## plumboselite (Pb$_{3}$SeO$_{5}$) in Cmc2$_{1}$, Sb$_{Se}$ center, 1-in-4 replacement
optB88-vdW results
total spin moment per cell: 0.999 μ_B
maximum local spin moment: 0.164 μ_B

## AgCuGa$_{4}$ in P4/mmm
PBEsol results
N(E) within ~0.4 eV of E$_{F}$: 0.307 states/eV per atom

## Ti$_{5}$Mn$_{4}$Co in P4/mmm
PBEsol+DMFT results
largest paramagnetic-state d-shell local moment at long times: 0.739 μ_B
largest instantaneous d-shell magnetic moment: 2.114 μ_B
ratio of the quasiparticle effective mass to the band mass: 1.524

## La$_{3}$RuTe in C2/m
TM results
remark: doubtful: the cells may differ in a second way, such as a distortion that only some of them made, so their differences needn't come from the stated change
N(E) within ~0.4 eV of E$_{F}$: 0.726 states/eV per atom

## pilsenite (Bi$_{4}$Te$_{3}$), (11$\bar{2}$0) face, 6.7-Å-thick slab
r2SCAN results
remark: doubtful: it includes the strain energy of another functional's geometry
surface energy σ: 0.44 J/m2

## La6In2C in Fm-3m, neutral In-on-La antisite, 36-atom cell, from the pure elements
PET-OMAD-S (machine-learned potential) results
ΔE$_{f}$: -0.09 eV

## Cu$_{2}$CdSiS$_{4}$ in I$\bar{4}$2m
PBEsol results
Debye temperature from elastic constants: 334.2 K

## LiI (lithium iodide) in Fm$\bar{3}$m, (110) face, 4.2-Å-thick slab
sX-LDA results
remark: doubtful: it includes the strain energy of another functional's geometry
surface energy σ: 0.19 J/m2

## TiSnS$_{3}$Se, V$_{S}^{×}$ center (site 2 of 3) in a sheet, supercell size: 36 atoms
PBEsol results
remark: doubtful
E$_{vac}$ − E$_{F}$: 5.64 eV

## Pt$_{3}$Ag$_{5}$ in R$\bar{3}$m
HSE12s results
N(E) within ~0.4 eV of E$_{F}$: 0.289 states/eV per atom

## HfNb$_{2}$Sn in P2$_{1}$/m, (100) face, 12.7-Å-thick slab
r²SCAN+SOC results
E$_{vac}$ − E$_{F}$: 3.84 eV

## ordered Mg$_{0.25}$Hg$_{0.25}$Zn$_{0.5}$Te in P3m1, (11$\bar{2}$0) face, 6.6-Å-thick slab
r2SCAN results
surface energy σ: 0.24 J/m2

## SrSc$_{2}$O$_{4}$ (strontium scandate) in Cmcm, Y$_{Sr}$ center, 1-in-6 replacement
MACE-MPA-0 (machine-learned potential) results
substitution energy E$_{sub}$: -1.22 eV

## ZrSnO$_{4}$ in I$\bar{4}$m2, (100) face, 4.0-Å-thick slab
HISS+SOC results
EA: 4.14 eV

## SrAl2S2Se2 in Cccm
PET-OMAD-S+D3(BJ) (machine-learned potential) results
arithmetic mean of the Voigt and Reuss shear moduli: 25.59 GPa
Young's modulus E in the Hill approximation: 63.29 GPa
maximum phonon frequency at Γ (simulation cell): 481.5 cm^-1
Poisson's ratio (Voigt–Reuss–Hill average): 0.237
v$_{L}$ (polycrystal): 4.475 km s⁻¹
polycrystalline transverse sound velocity: 2.629 km s⁻¹

## YbZnSn in P6$_{3}$mc, (11$\bar{2}$0) face, 9.2-Å-thick slab
r2SCAN results
E$_{vac}$ − E$_{F}$: 3.67 eV

## MgLa$_{2}$ in Cmcm, (100) face, 7.6-Å-thick slab
PBEsol results
N(E) within ~0.2 eV of E$_{F}$: 1.288 states/eV per atom

## NiSe (nickel selenide) in P6$_{3}$/m, (0001) face, 3.7-Å-thick slab
r2SCAN results
surface energy σ: 0.39 J/m2

## KSnF$_{3}$ (potassium trifluorostannate(II)) in R$\bar{3}$
HSE06 results
lattice constant a: 6.752 angstrom
lattice parameter c: 15.56 angstrom
mass density: 3.483 g cm⁻³
avg. NN distance r$_{NN}$: 2.201 angstrom
separation of the closest pair of atoms: 2.084 angstrom

## ordered Hf$_{1.5}$Zr$_{0.5}$N in C2/m, H$_{i}^{×}$ center, supercell size: 36 atoms
PBEsol results
N(E) within ~0.4 eV of E$_{F}$: 0.649 states/eV per atom

## Ti$_{3}$PtSe$_{6}$ in R$\bar{3}$, Pt$_{Ti}^{×}$ center (site 2 of 2), supercell size: 30 atoms
PBEsol results
remark: doubtful: the average over energy may be far from the value at the Fermi level itself, and can even change the other way
N(E) within ~0.4 eV of E$_{F}$: 0.532 states/eV per atom

## YCrO$_{4}$F in C2/m, V$_{Cr}^{×}$ center, supercell size: 28 atoms
LC-ωPBE results
calculated highest occupied to lowest unoccupied eigenvalue gap: 7.070 eV

## GaAl$_{2}$As$_{3}$ in P6$_{3}$mc, Si$_{As}$ center (next to 4 Al), 1-in-24 replacement
PBEsol results
remark: doubtful: the moment doesn't fit the electron count, so bands are partly filled on this k-mesh
calculated largest eigenvalue gap in the neighborhood of the Fermi level: 0.772 eV
calculated highest occupied to lowest unoccupied eigenvalue gap: 0.000 eV

## Sr$_{5}$O$_{4}$ in I4/m, (100) face, 8.2-Å-thick slab
PBEsol results
surface energy σ: 0.60 J/m2

## ordered CdS$_{0.625}$Se$_{0.125}$Te$_{0.25}$ in Pmm2
r2SCAN results
calculated largest eigenvalue gap in the neighborhood of the Fermi level: 0.963 eV
calculated highest occupied to lowest unoccupied eigenvalue gap: 0.963 eV

## SrLa2RuO6 in R-3
GW (G0W0 from r²SCAN) results
remark: doubtful
calculated largest eigenvalue gap in the neighborhood of the Fermi level: 1.763 eV

## Y$_{2}$IrRh$_{3}$Ge$_{4}$ in C222, Si$_{Ge}$ center (next to 1 Ge and 4 Rh), 1-in-12 replacement
HSE06 results
N(E) within ~0.4 eV of E$_{F}$: 0.309 states/eV per atom

## Ga$_{2}$AlP$_{3}$ in P$\bar{4}$m2, V$_{Ga}^{×}$ center (site 2 of 3), supercell size: 48 atoms
r2SCAN results
mean radial shift ⟨Δr⟩ of the defect's first neighbours (negative if inward): 0.029 angstrom
largest displacement magnitude among host-lattice atoms: 0.092 angstrom

## Cs$_{2}$PoAt$_{6}$ in Fm$\bar{3}$m, Al$_{Po}$ center, 1-in-4 replacement
SCAN+rVV10 results
remark: doubtful: the moment doesn't fit the electron count, so bands are partly filled on this k-mesh
total spin moment per cell: 0.532 μ_B
maximum local spin moment: 0.059 μ_B

## CsGaSe2 in C2/c, neutral Cs vacancy, 32-atom cell
r²SCAN+D3(BJ)-ATM results
calculated largest eigenvalue gap in the neighborhood of the Fermi level: 3.027 eV
calculated highest occupied to lowest unoccupied eigenvalue gap: 0.000 eV

## cubic aluminum nitride in F$\bar{4}$3m, Ru$_{Al}$ center, Ru doping level: 3.7%
LDA results
remark: doubtful: the moment doesn't fit the electron count, so bands are partly filled on this k-mesh
total spin moment per cell: 0.847 μ_B
maximum local spin moment: 0.361 μ_B

## MgLa$_{2}$Ir$_{4}$Si$_{3}$ in C222, Au$_{Ir}$ center (site 2 of 3), 1-in-12 replacement
MACE-MPA-0 (machine-learned potential) results
substitution energy E$_{sub}$: 1.39 eV